First-principles data

Task: estimate the mBEEF result for neutral antisite Cr on the Ta sublattice (Cr_Ta) (site 2 of 3) in trigonal Ta3Nb2CrC6 (P3m1) (48-atom cell).
Answer: density of electronic states g(E) within roughly 0.4 eV on either side of the Fermi level 0.309 states/eV per atom, spin polarization near the Fermi level 3.06 %, net spin magnetic moment per cell 12.31 Bohr magnetons and maximum atom-resolved spin moment 2.663 Bohr magnetons

Task: estimate the PBEsol result for hexagonal PrRh3B2 (P6/mmm).
Answer: density of electronic states g(E) within roughly 0.4 eV on either side of the Fermi level 1.361 states/eV per atom, spin polarization near the Fermi level 69.75 % and maximum atom-resolved spin moment 1.873 Bohr magnetons

Task: estimate the r²SCAN result for Sr2Rh3AgSb4 (P-4m2).
Answer: density of electronic states g(E) within roughly 0.4 eV on either side of the Fermi level 0.535 states/eV per atom

Task: estimate the AM05 result for Au substituting for Cu in Sr2Cu2Zn (C2/m) (1 in 14).
Answer: density of electronic states g(E) within roughly 0.4 eV on either side of the Fermi level 0.541 states/eV per atom

Q: What does optB86b-vdW give for Cu incorporated on the Rh sublattice (Cu_Rh) (site 4 of 4) in trigonal Ru3Rh4Co7 (P3m1) (25% Cu)?
A: The density of electronic states g(E) within roughly 0.4 eV on either side of the Fermi level is 1.172 states/eV per atom, the spin polarization near the Fermi level is -15.67 %, the net spin magnetic moment per cell is 11.14 Bohr magnetons and the maximum atom-resolved spin moment is 1.698 Bohr magnetons.

Task: estimate the LDA result for neutral antisite Cr on the vanadium sublattice (Cr_V) (next to 4 Cr, 1 Mn and 9 V) in tetragonal V4CrMn (P4/mmm) (24-atom cell).
Answer: density of electronic states g(E) within roughly 0.4 eV on either side of the Fermi level 0.844 states/eV per atom

Task: estimate the SG4 result for a neutral N vacancy (site 3 of 3) in Hf4ZrC2N3 (I4mm) (50-atom cell).
Answer: density of electronic states g(E) within roughly 0.4 eV on either side of the Fermi level 0.253 states/eV per atom

Q: What does PBEsol give for Hg incorporated on the Au sublattice (Hg_Au) in L10 AuCu (P4/mmm) (1 in 16)?
A: The density of electronic states g(E) within roughly 0.4 eV on either side of the Fermi level is 0.288 states/eV per atom.

Q: What does OFR2 give for tetragonal Sc3AuO (I4/mcm)?
A: The density of electronic states g(E) within roughly 0.4 eV on either side of the Fermi level is 0.419 states/eV per atom.

Task: estimate the SOGGA result for monoclinic In5AsSb4 (C2/m).
Answer: density of electronic states g(E) within roughly 0.4 eV on either side of the Fermi level 0.556 states/eV per atom

Task: estimate the PBEsol result for a neutral N vacancy in SrLa2InN (P4/mmm) (30-atom cell).
Answer: density of electronic states g(E) within roughly 0.4 eV on either side of the Fermi level 0.686 states/eV per atom

Q: What does HSE03 give for hexagonal LiY3 (P63/mmc)?
A: The density of electronic states g(E) within roughly 0.4 eV on either side of the Fermi level is 1.444 states/eV per atom.

Task: estimate the r²SCAN result for Al substituting for Pt in CoPt4 (C2/m) (1 in 24).
Answer: density of electronic states g(E) within roughly 0.4 eV on either side of the Fermi level 0.911 states/eV per atom, spin polarization near the Fermi level -27.59 %, net spin magnetic moment per cell 19.34 Bohr magnetons and maximum atom-resolved spin moment 2.240 Bohr magnetons

Task: estimate the rSCAN result for tetragonal TaMo2C2 (P4/mbm).
Answer: density of electronic states g(E) within roughly 0.4 eV on either side of the Fermi level 0.556 states/eV per atom

Q: What does PBEsol give for orthorhombic Y2AuIn8 (Cmmm)?
A: The density of electronic states g(E) within roughly 0.4 eV on either side of the Fermi level is 0.413 states/eV per atom.

Q: What does HISS give for B incorporated on the C sublattice (B_C) (site 2 of 3) in monoclinic Zr7C3N4 (Cm) (1 in 9)?
A: The density of electronic states g(E) within roughly 0.4 eV on either side of the Fermi level is 0.179 states/eV per atom.

Q: What does PBEsol give for triclinic Ta8AgAu3 (P1) (remark: doubtful: it relaxed to a cell whose proportions differ from the given one's by over 8%)?
A: The density of electronic states g(E) within roughly 0.4 eV on either side of the Fermi level is 0.798 states/eV per atom and the formation energy referenced to the C2/m phases of Ta2Au and Ta2Ag is -1.333 meV atom⁻¹.

Q: What does PBEsol give for Cu incorporated on the Al sublattice (Cu_Al) in NiAs-type aluminium phosphide (P63/mmc) (1 in 18)?
A: The density of electronic states g(E) within roughly 0.4 eV on either side of the Fermi level is 0.252 states/eV per atom.

Task: estimate the r2SCAN-L result for neutral interstitial Cu (Cu_i) in cubic copper(I) hexafluoroantimonate (Fm-3m) (32-atom cell).
Answer: density of electronic states g(E) within roughly 0.4 eV on either side of the Fermi level 0.228 states/eV per atom, net spin magnetic moment per cell 0.001 Bohr magnetons and maximum atom-resolved spin moment 0.000 Bohr magnetons

Task: estimate the PBEsol result for trigonal TaMo2N3 (P-31m).
Answer: density of electronic states g(E) within roughly 0.4 eV on either side of the Fermi level 0.413 states/eV per atom

Q: What does optB86b-vdW+U give for W incorporated on the Cd sublattice (W_Cd) in rock salt cadmium(II) oxide (1 in 16)?
A: The density of electronic states g(E) within roughly 0.4 eV on either side of the Fermi level is 0.199 states/eV per atom.

Task: estimate the SCAN+rVV10 result for monoclinic Mg3La4 (P2/m).
Answer: density of electronic states g(E) within roughly 0.4 eV on either side of the Fermi level 1.255 states/eV per atom

Q: What does r²SCAN give for a neutral Ir vacancy (11-fold site) in Mg2Ta2Ir3 (R-3m) (28-atom cell)?
A: The density of electronic states g(E) within roughly 0.4 eV on either side of the Fermi level is 0.394 states/eV per atom.

Task: estimate the HSE06 result for tetragonal BeNi2Si (P4/mmm).
Answer: density of electronic states g(E) within roughly 0.4 eV on either side of the Fermi level 0.308 states/eV per atom